We ran PBE on AgSbSeTe (space group P3m1) (-2% biaxial strain in the (0001) plane) and found that its lowest optical phonon frequency at Γ (imaginary shown as negative) is 48.49 1/cm. When O₆PbRb₂SSe (space group R3̄m) is calculated with SevenNet-0 (machine-learned potential), the bulk modulus is 27 GPa. We ran r2SCAN+rVV10 on In₈SSe₆W (space group P3m1) (+2.25% shear strain between [1-100] and [11-20]) and found that its avg. NN distance r_NN is 2.618 angstrom, its minimum first-shell distance around Se is 2.460 angstrom and its d_max from Se to its first coordination shell is 2.641 angstrom. When Nb₃Se₈Ta (space group P2/m) (+0.75% uniaxial strain along [100]) is calculated with PBE, the D(E) averaged from about 0.4 eV below to about 0.4 eV above E_F is 0.641 states/eV per atom. We ran PBE on InAlN2 (space group Pna21) and found that its mean atomic volume is 13.1 Å³/atom. We ran r2SCAN on GeC5Si2 (space group Cm) (-2% uniaxial strain along [100]) and found that its theoretical VBM–CBM gap is 1.49 eV. We ran MACE-MPA-0 (machine-learned potential) on AlCr₂Se₆V (space group R3) and found that its E_f is -0.64 eV per atom. We ran PBEsol on MgNi₂P (space group Pnma) (-0.5% uniaxial strain along [001]) and found that its mean atomic volume is 12.4 Å³/atom. We ran LDA on CsCuNa₂Te₂ (space group P4mm) and found that its theoretical direct band gap is 0.374 eV. When Rb2SnI6 (space group Fm-3m) is calculated with r2SCAN, the theoretical VBM–CBM gap is 0.35 eV. When Al2O3 (space group P3121) is calculated with GLLB-SC (remark: doubtful), the harmonic average of the effective mass of holes over crystal directions is 5.964 m₀. We ran LDA on GeSi₅ (space group P31m) (remark: doubtful: it includes the strain energy of another functional's geometry) and found that its E_f is 0.03 eV per atom.